DFT results

[r2SCAN+rVV10] C2H6MnO6P2 (P-1): highest phonon frequency = 3099 cm-1, mean phonon frequency = 928 cm-1, Debye temperature of the mean phonon frequency = 1781 K, widest phonon gap = 1426 cm-1, zero point energy = 172.6 meV/atom, isochoric specific heat at 298 K = 0.820 J/(g K)
[r2SCAN+SOC] PbIF (lead fluoroiodide) (#129), positive charge carriers (holes): highest power factor over relaxation time (300 K) = 11 ×10¹⁰ W/(m K² s), highest power factor over relaxation time (600 K) = 26 ×10¹⁰ W/(m K² s), highest power factor over relaxation time (900 K) = 40 ×10¹⁰ W/(m K² s)